Computed values

HSE06 gives a neutral Se monovacancy (VSe) (site 1 of 2) in manganese selenide (MnSe) (space group R-3m) (supercell size: 24 atoms) (remark: not the ground state) a total magnetic moment per cell of 56.21 Bohr magnetons and a max. atomic spin moment m_s of 4.622 Bohr magnetons.
r2SCAN+D3(BJ)-ATM predicts that a neutral Zn vacancy (site 2 of 4) in MgZn7O8 (space group C2) (32-atom cell) has a total magnetic moment per cell of 1.998 Bohr magnetons and a max. atomic spin moment m_s of 0.348 Bohr magnetons.
r2SCAN+rVV10 predicts that a substitutional vanadium impurity at the Mo site in MoPO4 (space group Cmcm) (1-in-8 replacement) (remark: not the ground state) has a total magnetic moment per cell of 23 Bohr magnetons and a max. atomic spin moment m_s of 1.977 Bohr magnetons.
r2SCAN+rVV10 predicts that a substitutional Pb impurity at the Sc site (PbSc) (site 2 of 2) in yttrium scandate (YScO3) (space group R3) (1-in-8 replacement) has a total magnetic moment per cell of 1 Bohr magnetons and a max. atomic spin moment m_s of 0.185 Bohr magnetons.
PBEsol predicts that a neutral Br monovacancy (VBr) in MgMnBi2S4Br2 (space group C2/m) (supercell size: 30 atoms) (remark: not the ground state; doubtful: the moment doesn't fit the electron count, so bands are partly filled on this k-mesh) has a total magnetic moment per cell of 14.53 Bohr magnetons and a max. atomic spin moment m_s of 4.185 Bohr magnetons.
DD-RSH-CAM predicts that a neutral F interstitial in RbGeSbBr6 (space group P312) (27-atom cell) (remark: doubtful) has a total magnetic moment per cell of 1 Bohr magnetons.
r2SCAN gives a neutral Al monovacancy (VAl) (6-fold site) in alumina (Al2O3) (space group P6_3/mmc) (supercell size: 40 atoms) a total magnetic moment per cell of 3 Bohr magnetons and a max. atomic spin moment m_s of 0.457 Bohr magnetons.
r2SCAN predicts that a substitutional Au impurity at the Ru site (AuRu) (site 2 of 3) in intermetallic Ru3Co6Cu5 (space group P3m1) (Au doping level: 11.1%) (remark: doubtful: the result may have an error that comes from the set-up or the analysis) has a total magnetic moment per cell of 36.6 Bohr magnetons.